* HoNiP in P63/mmc: r²SCAN resistivity at 300 K 29.2 μΩ cm
* LiLuFeH6 in F-43m: HSE06 computed band gap 4.03 eV